First-principles data

Formula & Space group & Case & Method & Remark & Result \\
\hline
K₇YIrTa₇O₂₄ & P1 & - & r2SCANh & - & volume 12.6 Å³/atom \\
Sr₃BeO₄ & Pnma & - & HSE06 & - & computed band gap 5.00 eV \\
BaLaCuS₃ & Pnma & - & r2SCAN & - & bulk modulus 65 GPa \\
Lu₂Ru₂Sn & C2/c & - & r2SCAN & - & shear modulus 43 GPa; Young's modulus 114 GPa \\
LuAcSe₃ & Pnma & start: r²SCAN & GW (G₀W₀@r2SCAN) & - & computed band gap 3.57 eV \\
Ba₆Lu₆RhPd₂₄Zn₈ & Pm3̄m & - & r2SCAN & - & bulk modulus 84 GPa \\
LaScN2 & P63/mmc & - & r2SCAN & - & formation energy -1.71 eV/atom \\
K₂SbOF₅ & P3₁ & - & derived from HSE06, and from the study of self-trapping (r2SCAN+rVV10, with the carrier's self-interaction removed), with any spin-orbit correction & - & computed band gap, with any spin-orbit shift, less the depth of the self-trapped hole's level 1.99 eV \\
MgZn₂BeS₄ & Pc & - & r2SCAN & - & formation energy -1.18 eV/atom \\
Ba4Mn4MoO3(PO4)(P2O7)3 & P1 & - & r2SCAN+U, without spin-orbit coupling, over all directions & or more & mean electron effective mass 50.00 m_e \\
Sc2Al2C3 & R-3m & - & r2SCANh & - & computed least direct gap 1.41 eV; density 3.55 g/cm³; energy above competing phases -49 meV/atom \\
LuMgAlSe₄ & Imma & - & r2SCANh & - & computed least direct gap 1.63 eV; computed band gap with spin-orbit coupling 1.50 eV; density 5.32 g/cm³; energy above competing phases 57 meV/atom \\